Simulation summary

* radium oxide (F-43m): GAM Voigt–Reuss–Hill shear modulus 10.35 GPa, Young's modulus (Voigt–Reuss–Hill average) 28.71 GPa, total energy with respect to the NaCl-type structure 7.64 meV/atom, Poisson's ratio (Voigt–Reuss–Hill average) 0.387, polycrystalline longitudinal sound velocity 2.893 km/s
* Bi3O4Cl (P4/mmm): DFT (r2SCAN) Voigt–Reuss–Hill shear modulus 32.78 GPa, Young's modulus (Voigt–Reuss–Hill average) 85.36 GPa, c11 155.4 GPa, c12 86.93 GPa, c13 32.71 GPa